DFT results

Task: estimate the EAM (force field) result for Ag₉Cu (space group No. 47) (remark: without LO-TO splitting).
Answer: highest phonon wavenumber at q = 0 (without LO–TO splitting) 185 cm⁻¹

Task: estimate the DFT (PBEsol) result for Ca4In2O (space group I41/amd) (remark: without LO-TO splitting).
Answer: highest phonon wavenumber at q = 0 (without LO–TO splitting) 379 cm⁻¹

Task: estimate the SevenNet-0+D3(BJ) (machine-learned potential) result for CaAgF₄ (space group No. 88) (remark: without LO-TO splitting).
Answer: highest phonon wavenumber at q = 0 (without LO–TO splitting) 446 cm⁻¹

Task: estimate the DFT (PBEsol) result for LaPdZnGa₂ (space group No. 119) (remark: without LO-TO splitting).
Answer: highest phonon wavenumber at q = 0 (without LO–TO splitting) 214 cm⁻¹

Task: estimate the DFT (PBEsol) result for Mg₅Pd₄Ni (space group No. 123) (remark: without LO-TO splitting).
Answer: highest phonon wavenumber at q = 0 (without LO–TO splitting) 305 cm⁻¹

Task: estimate the SevenNet-0 (machine-learned potential) result for SrAuP (space group No. 198) (remark: without LO-TO splitting).
Answer: highest phonon wavenumber at q = 0 (without LO–TO splitting) 256 cm⁻¹

Task: estimate the DFT (PBEsol) result for Co₃CuAl₂ (space group No. 156) (remark: without LO-TO splitting).
Answer: highest phonon wavenumber at q = 0 (without LO–TO splitting) 340 cm⁻¹

Task: estimate the DFT (PBEsol) result for PdCu₄ (space group No. 12) (remark: doubtful: it relaxed to a cell whose proportions differ from the given one's by over 8%; without LO-TO splitting).
Answer: highest phonon wavenumber at q = 0 (without LO–TO splitting) 233 cm⁻¹

Q: What does rVV10 give for Sn2Se3Te (space group Pmn21) (remark: doubtful: it relaxed to a cell whose proportions differ from the given one's by over 8%; without LO-TO splitting)?
A: The highest phonon wavenumber at q = 0 (without LO–TO splitting) is 197 cm⁻¹.

Task: estimate the PET-MAD-S 1.6 (machine-learned potential) result for NaPdTl₂F₆ (space group No. 139) (remark: without LO-TO splitting).
Answer: highest phonon wavenumber at q = 0 (without LO–TO splitting) 531 cm⁻¹

Q: What does DFT (PBEsol) give for LaPdMnGe₂ (space group No. 119) (remark: without LO-TO splitting)?
A: The highest phonon wavenumber at q = 0 (without LO–TO splitting) is 233 cm⁻¹.

Task: estimate the PET-OMat-S (machine-learned potential) result for Zr₃S (space group No. 82) (remark: without LO-TO splitting).
Answer: highest phonon wavenumber at q = 0 (without LO–TO splitting) 282 cm⁻¹

Q: What does DFT (PBEsol) give for Ti6C5 (space group C2/m) (remark: without LO-TO splitting)?
A: The highest phonon wavenumber at q = 0 (without LO–TO splitting) is 720 cm⁻¹.

Task: estimate the DFT (PBEsol) result for ordered Sc₀.₄In₀.₄Ga₀.₂N (space group No. 71) (remark: without LO-TO splitting).
Answer: highest phonon wavenumber at q = 0 (without LO–TO splitting) 613 cm⁻¹

Q: What does PET-OMAD-S (machine-learned potential) give for Sr₂Au₃Al₆ (space group No. 189) (remark: without LO-TO splitting)?
A: The highest phonon wavenumber at q = 0 (without LO–TO splitting) is 361 cm⁻¹.

Task: estimate the PET-OMat-S (machine-learned potential) result for CaPd₂NiGa₄ (space group No. 166) (remark: without LO-TO splitting).
Answer: highest phonon wavenumber at q = 0 (without LO–TO splitting) 194 cm⁻¹

Task: estimate the DFT (PBEsol) result for Ti₄NbGe₃ (space group No. 140) (remark: without LO-TO splitting).
Answer: highest phonon wavenumber at q = 0 (without LO–TO splitting) 319 cm⁻¹

Task: estimate the DFT (PBEsol) result for Ag₂Cu₃ (space group No. 166) (remark: without LO-TO splitting).
Answer: highest phonon wavenumber at q = 0 (without LO–TO splitting) 246 cm⁻¹

Q: What does SevenNet-0 (machine-learned potential) give for Ti₂FeIn (space group No. 123) (remark: without LO-TO splitting)?
A: The highest phonon wavenumber at q = 0 (without LO–TO splitting) is 261 cm⁻¹.

Task: estimate the PET-OMat-S (machine-learned potential) result for Zr2TaFe (space group P4mm) (remark: without LO-TO splitting).
Answer: highest phonon wavenumber at q = 0 (without LO–TO splitting) 190 cm⁻¹

Task: estimate the EAM (force field) result for MgPt5Al2 (space group I4/mmm) (remark: doubtful: it relaxed to a cell whose proportions differ from the given one's by over 8%; without LO-TO splitting).
Answer: highest phonon wavenumber at q = 0 (without LO–TO splitting) 381 cm⁻¹

Task: estimate the DFT (PBEsol) result for TiSiO₄ (space group No. 186) (remark: without LO-TO splitting).
Answer: highest phonon wavenumber at q = 0 (without LO–TO splitting) 1129 cm⁻¹

Q: What does PET-MAD-S 1.6 (machine-learned potential) give for RbK₂P (space group No. 225) (remark: without LO-TO splitting)?
A: The highest phonon wavenumber at q = 0 (without LO–TO splitting) is 140 cm⁻¹.

Task: estimate the DFT (PBEsol) result for CaGa₂Sn (space group No. 62) (remark: without LO-TO splitting).
Answer: highest phonon wavenumber at q = 0 (without LO–TO splitting) 231 cm⁻¹